Computed values

HSE06 ΔSCF on r²SCAN+rVV10 geometries run on amorphous InGaZnO₄ surface at a coverage of 6.9 OH per nm², surface Zn atom (bonded to 4 O, and to F of the adsorbate; 1.3 Å below the adsorbate-free surface's top heavy atom) beside reacted F2 (split into F (on Ga and Zn) and F (on Ga)), coverage 0.86 per nm² (remark: its lab check passed, but had no case like this; one small patch, and a learned potential made the glass; the surface is metastable, as it has a lower form; other products may be lower) finished: core-level Zn 2p3/2 binding-energy shift (relative to the substrate's own line) = 0.36 eV